Computed values

- Zr4TaB2 (P21/m): r²SCAN theoretical band gap 0.0 eV
- RhCoFeSbAs4 (No. 9): r2SCAN+rVV10 theoretical band gap 0.0 eV
- Li6SbH2I (No. 225): HSE theoretical band gap 2.3 eV
- CuHfAsSe (No. 156): HSE theoretical band gap 0.5 eV
- BaFeN (barium iron nitride) (No. 63): HSE theoretical band gap 0.3 eV
- Sc2MoN4 (Imma): r²SCAN theoretical band gap 1.4 eV
- intermetallic Cr3Ni3Pd (No. 44), NSP calculation: r²SCAN theoretical band gap 0.0 eV
- NbV3O10 (niobium vanadium oxide) (No. 115): HSE theoretical band gap 2.6 eV